Calculated properties

crystal  symmetry  system  functional  result
TiMo2RuN2  Imm2  W substituting for Mo (site 2 of 2), 25% W  r2SCAN meta-GGA  density of states within about 0.4 eV of the Fermi energy 0.498 states/eV per atom
CrFeB<sub>4</sub>  P-6m2  neutral boron vacancy defect (Vac<sub>B</sub>) (site 1 of 2), 24-atom cell  GGA-PBE  density of states within about 0.4 eV of the Fermi energy 0.508 states/eV per atom; spin polarisation near the Fermi level -2.38 %; maximum site-projected spin moment 0.820 Bohr magnetons
Hf<sub>7</sub>ZrN<sub>8</sub>  P-6m2  substitutional carbon impurity at the nitrogen site (C<sub>N</sub>) (site 4 of 4), 12.5% C  RPBE  density of states within about 0.4 eV of the Fermi energy 0.234 states/eV per atom
Ni<sub>4</sub>BiAs<sub>3</sub>P<sub>4</sub>  P1  -  r2SCAN meta-GGA  density of states within about 0.4 eV of the Fermi energy 0.259 states/eV per atom